beta-Ga2O3, pair made of substitutional N on the O site and substitutional N on the O site, charge -1, spin 1/2, on the O site with 3 Ga at a mean 1.87 Å and the O site with 3 Ga at a mean 1.87 Å, about C2h symmetry, nucleus: O with 3 Ga at 1.84 to 1.95 Å, 3.15 Å from the atom with the most spin, mean of 2 alike by HSE06 (remark: this charge is never the stable one) → ¹⁷O HFC principal value Aii (lowest in magnitude) -0.13 MHz, oxygen-17 hyperfine interaction tensor eigenvalue with the middle absolute value -0.14 MHz, principal component of A(¹⁷O) with the largest absolute value -4.71 MHz, core-polarization contribution to the ¹⁷O isotropic hyperfine coupling constant 1.14 MHz
β-Si3N4, C interstitial defect, overall spin moment 1 μB when the defect charge is -1, 0 μB when it is -2, metastable arrangement when it is -1 by HISS (remark: from an extrapolated curve; such barriers missed their lab check, and real ones can be far lower) → classical barrier for hole capture at charge state -2 (configuration-coordinate diagram) 1.27 eV
clean Ru(0001) vs. amorphous Ta2O5 with 4.7 OH/nm², initial uptake of (ethylcyclopentadienyl)(pyrrolyl)ruthenium with no inhibitor, p_precursor = 10 Pa by transition-state theory on r2SCAN+rVV10 (no better than guessing on published processes) (remark: this method missed its lab check on sticking probabilities; first steps on ideal surfaces, not a film's selectivity; one patch of a glass that a learned potential made; the slab has a lower form; this approach missed its lab check on selectivity; uptake on Ru(0001) may be too high; uptake on Ta2O5 may be too high) → log10 of the uptake rate ratio of Ru(0001) to Ta2O5 at 150 °C 0.0
step in which adsorbed CCHO and adsorbed O react to give adsorbed CCO and adsorbed OH on Ru(10-15) by rev-vdW-DF2 → C-H separation at the saddle point for the dissociating bond 1.55 angstrom, H-O bond length in the transition state (forming bond) 1.17 angstrom, magnitude of the imaginary frequency at the transition state in the rigid-slab approximation 1396 1/cm, q_ads(TS), net Bader charge -1.63 e, ZPE difference between transition state and initial state -0.18 eV
Si2N2O (Cmc2_1, no. 36), substitutional Cr on the Si site, lowest-energy configuration for each charge state by DD-r2SCAN (remark: the supercell may bias an open shell's anisotropy; not checked against measurements) → ∂E^f/∂ε_biax, (001) plane, tensile ε > 0, q = -1, EF = VBM -196 meV/%, strain derivative of the defect formation energy under uniaxial tension along [100], charge state -1, Fermi level at the VBM -116 meV/%
Co_5 on clean W-terminated WC(0001), lowest-lying isomer found, unreacted with the support by RPBE (remark: the same calculation in r2SCAN+rVV10 missed its lab check) → energy gain per atom on clustering of isolated adatoms (positive if clustering is favorable) 0.15 eV, energy required to detach a single atom from the cluster onto the bare surface as an isolated adatom 0.46 eV, formation energy per atom relative to the bulk metal 0.23 eV, cluster binding energy per atom with respect to atoms in vacuum (> 0 if bound) 4.12 eV, dissociation energy into adsorbed 3-atom and 2-atom clusters 0.52 eV
Ru(CO)5 adsorbate on RuAl(100), Al-terminated by optB88-vdW//rev-vdW-DF2 (remark: the same calculation in rev-vdW-DF2 missed its lab check) → adsorption energy ΔE_ads (exothermic negative) -2.15 eV, formation energy referenced to solid Ru and gas-phase CH4, H2O and H2 7.68 eV
solid C12H32N4Si (SMILES CC(C)N[Si](NC(C)C)(NC(C)C)NC(C)C), molecular crystal, space group C2, 1 formula unit per primitive cell by rev-vdW-DF2 (remark: this method missed its lab check on differences between like compounds; this functional's sublimation energies depend on the pseudopotentials) → static sublimation energy without vibrational contributions 133.7 kJ mol⁻¹, subl. enthalpy (298 K) 127.9 kJ mol⁻¹, energy required to separate the crystal into isolated molecules frozen at their crystal geometry 135.8 kJ mol⁻¹, monomer relaxation energy E(optimized) − E(crystal geometry) -2.1 kJ mol⁻¹
atomic Si adsorbed on Si/Ti-terminated Ti5Si3(0001), 1.44 nm² surface supercell by optB88-vdW//rev-vdW-DF2 (remark: not checked against measurements; lies above a mixture of thinner and denser layers in rev-vdW-DF2; its magnetic state may differ from rev-vdW-DF2's; the program warned about an electronic state) → average formation energy per adsorbed species at 8.3 per square nanometre, relative to SiH4 and H2 in the gas phase -0.21 eV, average formation energy per adsorbed species at 10.4 per square nanometre, relative to SiH4 and H2 in the gas phase -0.20 eV, average formation energy per adsorbed species at 12.5 per square nanometre, relative to SiH4 and H2 in the gas phase -0.17 eV
4H hexagonal CdHfO3, stress-free, space group P1 by r2SCAN+rVV10 (remark: not checked against measurements; the 4H hexagonal cell's phonons weren't tested) → average Cd bond length 2.261 angstrom, effective number of nearest neighbors around Cd 4.7, average Hf bond length 2.082 angstrom, effective number of nearest neighbors around Hf 5.8
Ni(CH2CHCH2)(CH2CHCH) adsorbed on Si-terminated NiSi2(111) by RPBE//rev-vdW-DF2 (remark: the same calculation in rev-vdW-DF2 missed its lab check) → formation energy relative to Ni(s), CH4(g) and H2(g) 6.64 eV
amorphous SiO2 capped with amorphous HfO2, Hf atom (bonded to 5 O at 1.94 to 2.19 Å and 1 F at 2.33 Å; bonded to the added F; 1.4 Å into the amorphous HfO2 from the interface) at an O vacancy with added F (charge +1; 0.1 Å into the amorphous HfO2 from the interface) in a stack by r2SCAN ΔSCF on HSE06 geometries (remark: atoms' shifts narrowly missed their lab check; one small model of the interface; the frozen core made Hf's shifts 21% too large in test molecules) → Hf 4f core-level shift with respect to the mean binding energy in the interior of a-HfO2 without the defect 0.33 eV
decomposition of chemisorbed or physisorbed AlH(CH3)2Cl to surface-bound AlH(CH3)2 and Cl on Al/Rh-terminated RhAl(110) by RPBE//rev-vdW-DF2 (remark: a bond is so stretched that an adsorbate may be little more than its pieces; the barrier may be far too high, as the path may not begin at the reactant's lowest pose; only an estimate, as no saddle converged) → transition-state energy relative to the adsorbed reactant 0.32 eV
N/Ti-terminated TiN(100) with adsorbed CH3C(CH)O by rev-vdW-DF2 (remark: this method missed its lab check) → ΔE_form with CH4, H2O and H2 gases as the energy reference 2.55 eV
clean (001) face of TiSi2 in the C54 structure, C atom (bonded to 3 H and C, and to Ti of the surface; one of 2 alike) of intact adsorbed GaEt3, coverage 0.64 × 10¹⁴ cm⁻² by r2SCAN on r2SCAN+rVV10 geometries (remark: the thin slab distorts; the surface is metastable, as it has a lower form; at best metastable, as a reacted form is lower) → Bader charge on C in the ground state -0.06 e, Bader charge on core-ionised C, counting the hole's positive charge -1.12 e, core-hole-induced increase in the adsorbate's Bader electron count (overestimates CT) 0.43, range of initial-state C 1s core-level shifts among like atoms (max − min) 0.06 eV
La-doped zinc-blende Al0.75Sc0.25N (4.17% of cations replaced), relaxed lattice parameters and positions (zero stress), one Al34Sc12La2N48 SQS, no configurational averaging by r2SCAN+rVV10 → average Bader charge of Al 2.48 e, average Bader charge of Sc 1.86 e, average Bader charge of La 1.78 e, average Bader charge of N -2.30 e
H/Si(111), reaction Si3H8(g) + H* → Si2H5* + SiH4(g) (exchange with a surface group; the molecule's Si atom gives one of its own H atoms to the leaving group, and takes the surface's) at a surface Si atom, 1.15 nm² surface cell by r2SCAN+rVV10 (remark: the saddle covers only part of the step; so low a frequency is only rough) → lower bound on the magnitude of the unstable-mode frequency at the transition state 82 1/cm
amorphous multicomponent oxide with In, Ga and Zn cations in a mole ratio of 3:1:1, O atom (bonded to 3 In and 1 Zn; 3.31 Å from the defect) at an O vacancy (charge 0; the missing O was bonded to 3 In and 1 Ga; nearest metals In at 1.7 Å, Ga at 1.7 Å, In at 2.6 Å, In at 2.8 Å and In at 3.5 Å) by r2SCAN (remark: such values missed their lab check; a learned potential made the glass) → ¹⁷O C_Q 2.67 MHz, quadrupolar asymmetry parameter ηQ 0.23
dissociation of gaseous CF3CF2CH3 into C2F5 and CH3, parent molecule: 1,1,1,2,2-pentafluoropropane by r2SCAN-D4//ωB97X-D3(BJ) (remark: not checked against measurements) → bond dissociation energy at 0 K 3.87 eV
bare W(110), reaction [C2H3O2]* + HfCpCl3 → Cl* + [C2H3O2]Hf(C5H5)Cl2* (HfCpCl3 = trichloro(cyclopentadienyl)hafnium) at a full inhibitor layer of acetic acid (bound by AcOH → C2H3O2* + ½ H2; 7.4 per nm²), less one molecule per cell,, 1.48 nm² cell, gas at 10 Pa by transition-state theory on optB88-vdW//r2SCAN+rVV10 (remark: not checked against measurements; an unconfirmed saddle; with estimated vibrations) → kB T² d ln k/dT for the reaction from the adsorbed state at 250 °C 2.36 eV, log k (base 10, k in s⁻¹) for the surface reaction from the adsorbed state at 250 °C -10.5, log10 of the one-way (forward) rate per site in s⁻¹ at 250 °C, with no reverse reaction -20.1
single Cr adatom supported on a MoS2 monolayer sheet by PBEsol (remark: the same calculation in r2SCAN+rVV10 missed its lab check on metal adatoms) → adsorption energy referenced to the isolated gas-phase atom (negative if bound) -1.554 eV
the gas-phase dissociative electron attachment e⁻ + GaMe(tBu) → GaMe + tBu⁻ by CCSD(T)//ωB97X-D3(BJ) (remark: not checked against measurements) → reaction threshold energy from thermochemistry at 0 K 1.01 eV
bare, unpassivated amorphous Al2O3, surface Al atom (bonded to 3 O, and to S of the adsorbate; level with the adsorbate-free surface's top heavy atom) beside reacted H2S (split into SH (on Al) and H (on O)), coverage 0.90 × 10¹⁴ cm⁻² by r2SCAN on r2SCAN+rVV10 geometries (remark: one small patch, and a learned potential made the glass; other products may be lower) → Bader charge on Al in the ground state 2.44 e, Bader charge on core-ionised Al, counting the hole's positive charge 2.74 e
Ce-doped m-ZrO2 (P21/c), 9.38 cat% Ce, relaxed lattice parameters and positions (zero stress), one Zr29Ce3O64 SQS, no configurational averaging by HSE06 (remark: not checked against measurements) → theoretical energy band gap (counting any defect levels) 4.20 eV
an O vacancy near the interface of monoclinic ZrO2(001) on amorphous SiO2, 1.5 Å into the monoclinic ZrO2 from interface 1, at a site bonded to 3 Zr by HSE06 (remark: one site in one model; this method missed its lab check) → E_opt(0→-1) above the valence-band top of monoclinic ZrO2 5.60 eV, Franck-Condon shift in the final state of the 0 → -1 charge transition 0.70 eV, E_opt(-1→0) above the valence-band top of monoclinic ZrO2 4.02 eV, Franck-Condon shift in the final state of the -1 → 0 charge transition 0.88 eV, mass-weighted atomic displacement on charge capture or emission, ΔQ (0/-1) 2.3 amu^½ Å
Cu at an Ta site in a-Ta4N5, average over sites by r2SCAN (remark: not checked against measurements; a learned potential made the glass; some hops differ from the host atom's; only 1 site gave a value; sites were chosen for an easy hop of the host's atom) → vacancy-hop activation energy relative to Ta self-diffusion (migration barrier difference minus binding energy) -0.09 eV
layer of N* adatoms on Si-terminated TiSi(210) (axis convention b < c < a), 0.97 nm² surface supercell by rev-vdW-DF2 (remark: the surface itself rearranges) → WF at 10.3 per nm² 5.08 eV, adsorbate Bader charge, averaged over the adlayer, at 10.3 adsorbates/nm² -1.82 e
Ge_B in free-standing monolayer h-BN by r2SCAN+rVV10 + SOC (remark: such values missed their lab check) → (0/1+) thermodynamic transition level above the valence band edge 0.27 eV, ε(+1/0) − E_vac -5.77 eV, (1-/0) thermodynamic transition level above the valence band edge 2.76 eV, ε(0/-1) − E_vac -3.28 eV
InGaZnO4 (P2/m), Se on O's site, with its cations ordered, on the O site with 2 Ga + 2 Zn neighbours at a mean 2.03 Å, net spin 1 μB at charge +1 and 0 μB at charge 0, in a metastable form at charge 0 by HISS (remark: one charge is never the lowest (negative U); such values missed their lab check) → lattice relaxation energy in charge state +1, starting from the relaxed structure of charge state 0 0.82 eV, Huang–Rhys factor on the q = +1 potential energy surface, starting from the q = 0 structure 26, effective phonon energy at charge +1, +1/0 configuration coordinate 25 meV, lattice relaxation energy in charge state 0, starting from the relaxed structure of charge state +1 0.92 eV, Huang–Rhys factor on the q = 0 potential energy surface, starting from the q = +1 structure 29, effective phonon energy at charge 0, +1/0 configuration coordinate 26 meV
isolated Rh adatom on the bare GaN(10-10) surface, non-reacted adsorption configuration by r2SCAN+rVV10 (remark: this method missed its lab check) → E_bind vs. free atom (> 0 if bound) 3.14 eV
AlMe2Cl adsorbed on bare amorphous HfO2, not dissociated, surface concentration 0.84E14 cm-2 by r2SCAN+rVV10 (remark: one small patch, and a learned potential made the glass) → surface deformation energy 0.86 eV, energy cost of distorting the adsorbate from its free geometry to its adsorbed geometry 1.11 eV, interaction energy between the deformed adsorbate and the deformed surface -5.22 eV, non-local van der Waals contribution to the adsorption energy -0.38 eV
densified non-crystalline SiO2, one NO molecule, most stable location in one simulation box, center-to-nearest-atom distance in undisturbed glass: 2.58 Å, shortest contact: N···O 2.68 Å by PBE0-D3(BJ) on r2SCAN+rVV10 geometries (remark: not checked against measurements; the glass is a bond-switching model; the search can miss sites where the gas takes an electron or reacts) → binding energy of the dissolved species in the host (free gas as zero, negative if bound) -0.02 eV